DFT results

Q: What does r²SCAN give for hexagonal V2SiAs (P-6m2)?
A: The spin polarisation of the current, negative for the minority spin is 0.00 %, the lowest plasma frequency of any direction is 1.67 eV, the highest plasma frequency of any direction is 2.84 eV, the resistivity times mean free path is 26.1 10⁻¹⁶ Ω m², the resistivity times mean free path, along the best axis is 16.0 10⁻¹⁶ Ω m² and the resistivity times mean free path, along the worst axis is 38.2 10⁻¹⁶ Ω m².

Task: estimate the r²SCAN result for orthorhombic AlCu3Ti (Cmcm).
Answer: spin polarisation of the current, negative for the minority spin 0.00 %, lowest plasma frequency of any direction 3.64 eV, highest plasma frequency of any direction 4.31 eV, resistivity times mean free path 14.4 10⁻¹⁶ Ω m², resistivity times mean free path, along the best axis 12.8 10⁻¹⁶ Ω m² and resistivity times mean free path, along the worst axis 16.6 10⁻¹⁶ Ω m²

Task: estimate the r2SCAN+rVV10 result for monoclinic TaHfSr2O6 (P21/c).
Answer: spin polarisation of the current, negative for the minority spin 0.00 %, root-mean-square Fermi velocity 5.26 10⁵ m/s, lowest plasma frequency of any direction 3.44 eV, resistivity times mean free path 21.5 10⁻¹⁶ Ω m², resistivity times mean free path, along the best axis 21.3 10⁻¹⁶ Ω m² and resistivity times mean free path, along the worst axis 21.8 10⁻¹⁶ Ω m²

Q: What does r²SCAN give for cubic Zr3YN4 (Pm-3m)?
A: The spin polarisation of the current, negative for the minority spin is 0.00 %, the lowest plasma frequency of any direction is 7.27 eV, the highest plasma frequency of any direction is 7.27 eV, the resistivity times mean free path is 9.0 10⁻¹⁶ Ω m², the resistivity times mean free path, along the best axis is 9.0 10⁻¹⁶ Ω m² and the resistivity times mean free path, along the worst axis is 9.0 10⁻¹⁶ Ω m².

Q: What does r²SCAN give for hexagonal BaSi2 (P6/mmm)?
A: The spin polarisation of the current, negative for the minority spin is 0.00 %, the lowest plasma frequency of any direction is 2.96 eV, the highest plasma frequency of any direction is 6.17 eV, the resistivity times mean free path is 12.3 10⁻¹⁶ Ω m², the resistivity times mean free path, along the best axis is 9.3 10⁻¹⁶ Ω m² and the resistivity times mean free path, along the worst axis is 34.6 10⁻¹⁶ Ω m².

Q: What does r²SCAN give for Nd2Co3Al9 (Cmcm)?
A: The spin polarisation of the current, negative for the minority spin is 0.00 %, the lowest plasma frequency of any direction is 1.89 eV, the highest plasma frequency of any direction is 3.07 eV, the resistivity times mean free path is 24.0 10⁻¹⁶ Ω m², the resistivity times mean free path, along the best axis is 17.6 10⁻¹⁶ Ω m² and the resistivity times mean free path, along the worst axis is 44.7 10⁻¹⁶ Ω m².

Task: estimate the r2SCAN+rVV10 result for AgTe3 (R-3m).
Answer: spin polarisation of the current, negative for the minority spin 0.00 %, root-mean-square Fermi velocity 9.44 10⁵ m/s, lowest plasma frequency of any direction 6.16 eV, resistivity times mean free path 10.9 10⁻¹⁶ Ω m², resistivity times mean free path, along the best axis 8.3 10⁻¹⁶ Ω m² and resistivity times mean free path, along the worst axis 12.9 10⁻¹⁶ Ω m²

Task: estimate the r²SCAN result for monoclinic NbS2 (C2/m).
Answer: spin polarisation of the current, negative for the minority spin 0.00 %, lowest plasma frequency of any direction 1.43 eV, highest plasma frequency of any direction 3.78 eV, resistivity times mean free path 28.6 10⁻¹⁶ Ω m², resistivity times mean free path, along the best axis 14.8 10⁻¹⁶ Ω m² and resistivity times mean free path, along the worst axis 69.6 10⁻¹⁶ Ω m²

Task: estimate the r²SCAN result for cubic Rh2Si (Fm-3m).
Answer: spin polarisation of the current, negative for the minority spin 0.00 %, lowest plasma frequency of any direction 7.89 eV, highest plasma frequency of any direction 7.89 eV, resistivity times mean free path 6.4 10⁻¹⁶ Ω m², resistivity times mean free path, along the best axis 6.4 10⁻¹⁶ Ω m² and resistivity times mean free path, along the worst axis 6.4 10⁻¹⁶ Ω m²

Q: What does r²SCAN give for hexagonal Ga4CaSr (P6/mmm)?
A: The spin polarisation of the current, negative for the minority spin is 0.00 %, the lowest plasma frequency of any direction is 2.91 eV, the highest plasma frequency of any direction is 4.40 eV, the resistivity times mean free path is 19.9 10⁻¹⁶ Ω m², the resistivity times mean free path, along the best axis is 16.5 10⁻¹⁶ Ω m² and the resistivity times mean free path, along the worst axis is 33.2 10⁻¹⁶ Ω m².

Task: estimate the r2SCAN+rVV10 result for orthorhombic Hf2Si3 (Pmmn).
Answer: spin polarisation of the current, negative for the minority spin 0.00 %, root-mean-square Fermi velocity 5.87 10⁵ m/s, lowest plasma frequency of any direction 2.93 eV, resistivity times mean free path 19.5 10⁻¹⁶ Ω m², resistivity times mean free path, along the best axis 15.8 10⁻¹⁶ Ω m² and resistivity times mean free path, along the worst axis 31.8 10⁻¹⁶ Ω m²

Task: estimate the r2SCAN+rVV10 result for α′-InAg3 (Pm-3m).
Answer: spin polarisation of the current, negative for the minority spin 0.00 %, root-mean-square Fermi velocity 13.57 10⁵ m/s, lowest plasma frequency of any direction 8.63 eV, resistivity times mean free path 9.2 10⁻¹⁶ Ω m², resistivity times mean free path, along the best axis 9.2 10⁻¹⁶ Ω m² and resistivity times mean free path, along the worst axis 9.2 10⁻¹⁶ Ω m²

Task: estimate the r2SCAN+rVV10 result for hexagonal LuTe (P63/mmc).
Answer: spin polarisation of the current, negative for the minority spin 0.00 %, root-mean-square Fermi velocity 4.67 10⁵ m/s, lowest plasma frequency of any direction 3.45 eV, resistivity times mean free path 18.6 10⁻¹⁶ Ω m², resistivity times mean free path, along the best axis 14.7 10⁻¹⁶ Ω m² and resistivity times mean free path, along the worst axis 21.4 10⁻¹⁶ Ω m²

Q: What does r2SCAN+rVV10 give for rhombohedral Al2GaZn (R-3m)?
A: The spin polarisation of the current, negative for the minority spin is 0.00 %, the root-mean-square Fermi velocity is 12.36 10⁵ m/s, the lowest plasma frequency of any direction is 9.30 eV, the resistivity times mean free path is 7.5 10⁻¹⁶ Ω m², the resistivity times mean free path, along the best axis is 7.2 10⁻¹⁶ Ω m² and the resistivity times mean free path, along the worst axis is 8.3 10⁻¹⁶ Ω m².

Q: What does r²SCAN give for cubic Ga4LiGeO8 (F-43m)?
A: The spin polarisation of the current, negative for the minority spin is 0.00 %, the lowest plasma frequency of any direction is 2.45 eV, the highest plasma frequency of any direction is 2.45 eV, the resistivity times mean free path is 38.8 10⁻¹⁶ Ω m², the resistivity times mean free path, along the best axis is 38.8 10⁻¹⁶ Ω m² and the resistivity times mean free path, along the worst axis is 38.8 10⁻¹⁶ Ω m².

Task: estimate the r²SCAN result for monoclinic Y2LaC6 (C2/m).
Answer: spin polarisation of the current, negative for the minority spin 0.00 %, lowest plasma frequency of any direction 5.52 eV, highest plasma frequency of any direction 6.87 eV, resistivity times mean free path 12.3 10⁻¹⁶ Ω m², resistivity times mean free path, along the best axis 9.6 10⁻¹⁶ Ω m² and resistivity times mean free path, along the worst axis 14.5 10⁻¹⁶ Ω m²